Simulation summary

zinc-blende ZnSe (space group F-43m), Li on Zn's site, charge -1; r²SCAN; Bader charge of Se (mean over 4 atoms 2.5 Å from the defect's centre) -0.89 e; Bader charge of Zn (mean over 12 atoms 4.0 Å from the defect's centre) 0.80 e
zinc-blende gallium monoarsenide, Se_As-C_As pair, charge 0, atom: Se with 4 Ga at 2.54 to 2.69 Å, part of the defect; r²SCAN; Bader charge of Se (ground state) -0.75 e